According to r²SCAN, MgSn₂ZnTe₄ (space group C2/m) has a density ρ of 6.070 g cm⁻³, an avg. NN distance rNN of 2.988 Å, a unit-cell edge length a of 14.38 Å, a unit cell dimension b of 4.304 Å, a lattice constant c of 7.509 Å and a β angle of the conventional unit cell of 99.53 °.
According to r²SCAN, Sr2CdO3 (space group P-3m1) has a density ρ of 5.916 g cm⁻³, an avg. NN distance rNN of 2.485 Å, a unit-cell edge length a of 3.574 Å, a lattice constant c of 8.516 Å and a ⟨dNN⟩ (Sr site, 6-fold coordination) of 2.541 Å.
Experiment gives NbN0.75 (alloy, γ, I4/mmm) a density of 8.32 g/cm³ (pycnometric). At the r²SCAN level, Nb₄N₃ (space group Cmmm) shows a density ρ of 8.249 g cm⁻³, an avg. NN distance rNN of 2.189 Å, a unit-cell edge length a of 6.260 Å, a unit cell dimension b of 8.714 Å, a lattice constant c of 3.053 Å and an average distance from the Nb site to its first coordination shell of 2.204 Å.
According to r²SCAN, CaLa₂SiO₆ (space group R3̄) has a density ρ of 5.929 g cm⁻³, an avg. NN distance rNN of 1.972 Å, a unit-cell edge length a of 5.662 Å, a lattice constant c of 13.38 Å and a ⟨dNN⟩ (Ca site, 6-fold coordination) of 2.245 Å.
At the r²SCAN level, Cs₄BeBi₂ (space group R3̄m) shows a density ρ of 4.280 g cm⁻³, an avg. NN distance rNN of 3.230 Å, a unit-cell edge length a of 6.551 Å, a lattice constant c of 30.02 Å and an average distance from the Bi site to its first coordination shell of 2.346 Å.
Measurements on BaSnO3 (Pm-3m) find a density of 7.238 g/cm³ and a = 4.116 Å (cubic perovskite). According to r²SCAN, cubic BaSnO3 (space group Pm-3m) has a density ρ of 7.160 g cm⁻³, an avg. NN distance rNN of 2.237 Å, a unit-cell edge length a of 4.131 Å and a mean Ba–neighbor distance (5 nearest neighbors) of 2.921 Å.
According to r²SCAN, Ca₂Ag₃La (space group P4/mmm) has a density ρ of 5.783 g cm⁻³, an avg. NN distance rNN of 3.220 Å, a unit-cell edge length a of 3.706 Å, a lattice constant c of 11.35 Å and an average distance from the Ag site to its first coordination shell of 3.402 Å.
At the r²SCAN level, ScAgCuSi (space group F4̄3m) shows a density ρ of 6.531 g cm⁻³, an avg. NN distance rNN of 2.723 Å, a unit-cell edge length a of 6.288 Å and a ⟨dNN⟩ (Si site, 8-fold coordination) of 2.723 Å.